{"formula": "Ba₂TiSnO₆", "sg": "Fm3̄m", "case": "V_Ba⁰ defect, 30-atom cell", "xc": "SCAN", "calculated largest gap near E_F [eV]": 3.137, "calculated HOMO-LUMO energy gap ΔE_HL [eV]": 0.000}
{"formula": "Li₂BaAsP", "sg": "Fmm2", "xc": "PET-OMAD-S (machine-learned potential)", "Θ_D (elastic) [K]": 362.5}
{"formula": "ScZr₄In", "sg": "Cmmm", "case": "(010) facet, 7.1 Å film", "xc": "r²SCAN", "⟨d_NN⟩ [Å]": 3.096, "slab thickness d between the centres of the outermost atoms [Å]": 4.548, "minimum nearest-neighbour distance [Å]": 3.096}
{"formula": "TiTaNiAu", "sg": "P4mm", "case": "(110) facet, 9.0 Å film", "xc": "r²SCAN", "⟨d_NN⟩ [Å]": 2.563, "slab thickness d between the centres of the outermost atoms [Å]": 6.927, "minimum nearest-neighbour distance [Å]": 2.417}
{"formula": "YZn4Ga2", "sg": "Cmmm", "case": "(110) surface, 7.7 Å film", "xc": "DFT-LDA", "remark": "doubtful: it includes the strain energy of another functional's geometry", "specific surface energy [J m-2]": 1.58}
{"formula": "Fe12Ir2AlSn", "sg": "P2/m", "xc": "r²SCAN", "density [g/cm^3]": 9.658, "⟨d_NN⟩ [Å]": 2.513, "cell length a [Å]": 7.226, "cell parameter along the b axis [Å]": 4.161, "length of lattice vector c [Å]": 7.277, "angle β between the conventional lattice vectors a and c [°]": 109.4}
{"formula": "Pd₅Cu₇", "sg": "C2/m", "xc": "HSE", "density of states N(E) averaged over approximately E_F ± 0.4 eV [states/eV per atom]": 0.236}
{"formula": "Sn₃SiO₈", "sg": "Immm", "xc": "DD-r2SCANH", "calculated E_gap [eV]": 4.39}
{"formula": "In₂AlBSb₄", "sg": "P1", "case": "In_Al⁰ defect, 32-atom cell, from the pure elements", "xc": "N12", "remark": "doubtful: it includes the strain energy of another functional's geometry", "ΔE_f [eV]": -0.26}
{"formula": "WPd₆In", "sg": "P4/mmm", "xc": "vdW-DF3-opt2", "density of states N(E) averaged over approximately E_F ± 0.4 eV [states/eV per atom]": 0.662}
{"formula": "HgZn₆Te₇", "sg": "P1", "case": "As_Te defect (site 1 of 7), 1 in 14", "xc": "r²SCAN", "cell length a [Å]": 4.310, "cell parameter along the b axis [Å]": 7.512, "length of lattice vector c [Å]": 13.12, "average distance from the dopant site to its 4 nearest neighbors [Å]": 2.492, "per-atom volume change ΔV/V_0 [%]": -1.887}
{"formula": "NiVO₄", "sg": "C2/m", "case": "(001) facet, 12.0 Å film", "xc": "HSE", "remark": "doubtful: it includes the strain energy of another functional's geometry", "specific surface energy [J m-2]": 0.24}
{"formula": "Fe₄ZnGa", "sg": "C2/m", "case": "(010) facet, 4.0 Å film", "xc": "PET-OMat-S (machine-learned potential)", "specific surface energy [J m-2]": 1.86}
{"formula": "Ti₂Ir₅Rh", "sg": "I4/mmm", "xc": "PET-MAD-S 1.6 (machine-learned potential)", "formation energy per atom [eV per atom]": -0.77}
{"formula": "Ca₃MgSO₃", "sg": "Amm2", "xc": "r²SCAN", "mean bond length at the S site for 6-fold coordination [Å]": 2.588}
{"formula": "Sr₂MgBi₂", "sg": "Cmc2₁", "case": "(100) facet, 9.7 Å film", "xc": "GGA-PBEsol", "conduction band minimum below the vacuum level [eV]": 3.36}
{"formula": "Hf2CN4", "sg": "P-3m1", "case": "(11-20) surface, 7.0 Å film", "xc": "HISS+SOC", "conduction band minimum below the vacuum level [eV]": 2.44}
{"formula": "Fr₂ZnTe₂", "sg": "C2/c", "case": "V_Te⁰ defect, 30-atom cell", "xc": "HSE", "mean radial displacement of the defect's first coordination shell (positive outward) [Å]": -0.377, "largest displacement of a host atom [Å]": 0.544}
{"formula": "BiAs3Se6", "sg": "P21/m", "xc": "HISS", "calculated lowest direct bandgap [eV]": 1.448, "direction-averaged hole mass m_h (harmonic mean) [m₀]": 0.531}
{"formula": "YPd₄Ga₈", "sg": "I4/mmm", "case": "Sn_Ga defect (14-fold site), 3.12% Sn", "xc": "GGA-PBEsol", "density of states N(E) averaged over approximately E_F ± 0.4 eV [states/eV per atom]": 0.335}
{"formula": "Y₆AsSb₅", "sg": "C2/m", "case": "Y_Sb⁰ defect (site 2 of 3), 36-atom cell, from the pure elements", "xc": "DFT-LDA", "remark": "doubtful: it includes the strain energy of another functional's geometry", "ΔE_f [eV]": 4.11}
{"formula": "OsAl", "case": "thin film exposing the (110) face, about 11 Å thick, with Ru for the outermost Os", "xc": "PBEsol+DMFT", "largest lasting magnetic moment of any d shell in the paramagnetic regime [Bohr magnetons]": 0.190, "max. d-shell μ_inst [Bohr magnetons]": 1.460, "quasiparticle mass enhancement": 1.135}
{"formula": "Co₄PdNi", "sg": "Amm2", "xc": "r²SCAN", "calculated E_gap [eV]": 0.00}
{"formula": "FrTlCl₃", "case": "thin film exposing the (110) face, about 8 Å thick, with I for the outermost Cl", "xc": "HSEsol", "calculated E_gap [eV]": 1.21}